Computed values

[r²SCAN+rVV10] TiIrSe4 (space group C2/m): mean Bader basin volume (Ti) = 9.4 Å³, mean Bader basin volume (Ir) = 16.9 Å³, mean Bader basin volume (Se) = 25.2 Å³
[r2SCAN] Y3Mg3AuZn2 (space group P-62m): mean Bader basin volume (Y) = 18.6 Å³, mean Bader basin volume (Mg) = 8.7 Å³, mean Bader basin volume (Au) = 46.0 Å³, mean Bader basin volume (Zn) = 38.2 Å³
[r2SCAN] Ca3In12Sn (space group P4/mmm): mean Bader basin volume (Ca) = 14.7 Å³, mean Bader basin volume (In) = 28.7 Å³, mean Bader basin volume (Sn) = 27.9 Å³
[r2SCAN] PdAgAuAl (space group P4mm): mean Bader basin volume (Pd) = 19.7 Å³, mean Bader basin volume (Ag) = 16.6 Å³, mean Bader basin volume (Au) = 21.5 Å³, mean Bader basin volume (Al) = 5.7 Å³
[r2SCAN] NiInSn (space group F-43m): mean Bader basin volume (Ni) = 15.5 Å³, mean Bader basin volume (In) = 20.0 Å³, mean Bader basin volume (Sn) = 23.1 Å³
[r²SCAN+U] CoSn2F11 (space group Ibam): mean Bader basin volume (Co) = 8.0 Å³, mean Bader basin volume (Sn) = 9.4 Å³, mean Bader basin volume (F) = 14.1 Å³
[r²SCAN+rVV10] RbKAs3 (space group Fmmm): mean Bader basin volume (Rb) = 30.8 Å³, mean Bader basin volume (K) = 22.1 Å³, mean Bader basin volume (As) = 36.9 Å³
[r2SCAN] Ca2Sc4P3O2 (space group I4/mmm): mean Bader basin volume (Ca) = 14.1 Å³, mean Bader basin volume (Sc) = 10.7 Å³, mean Bader basin volume (P) = 33.1 Å³, mean Bader basin volume (O) = 13.1 Å³
[r²SCAN+rVV10] La4RhTe2Se (space group P2/m): mean Bader basin volume (La) = 23.8 Å³, mean Bader basin volume (Rh) = 34.1 Å³, mean Bader basin volume (Te) = 42.0 Å³, mean Bader basin volume (Se) = 33.1 Å³
[r2SCAN] lutetium scandate (LuScO3) (space group P6_3/mmc): mean Bader basin volume (Lu) = 12.0 Å³, mean Bader basin volume (Sc) = 9.0 Å³, mean Bader basin volume (O) = 14.8 Å³
[r²SCAN+rVV10] Y(SeH)Se (space group Pmn21): mean Bader basin volume (Y) = 15.3 Å³, mean Bader basin volume (H) = 7.7 Å³, mean Bader basin volume (Se) = 36.8 Å³
[r2SCAN] La2Pd4Sn3Sb (space group P-4m2): mean Bader basin volume (La) = 23.7 Å³, mean Bader basin volume (Pd) = 22.3 Å³, mean Bader basin volume (Sn) = 22.6 Å³, mean Bader basin volume (Sb) = 24.5 Å³